DFT results

r2SCAN+rVV10 run on Si(111) with a full top-site H termination (one H per top Si atom) after adsorbing 0.9 HCl per nm², in-plane supercell area: 1.15 nm2 (remark: a rebuilt layer, which a real surface needn't reach; this method missed its lab check on level shifts) finished: ΔV_vac relative to the unmodified surface, referenced to the bulk-like potential in the slab interior = 0.32 eV
HSE06//r2SCAN+rVV10 run on HF-dosed m-HfO2(-111), initially clean, at an uptake of 1.5 HF nm⁻², in-plane supercell area: 1.31 nm2 finished: ΔV_vac relative to the unmodified surface, referenced to the bulk-like potential in the slab interior = -0.01 eV